| Formula | Space group | Theory | Frequency of the lowest Γ-point optical mode (negative values denote imaginary frequencies) [cm-1] |
|---|---|---|---|
| tetragonal Cu4PtAl5 | P4/mmm, #123 | HSE06 | 66.22 |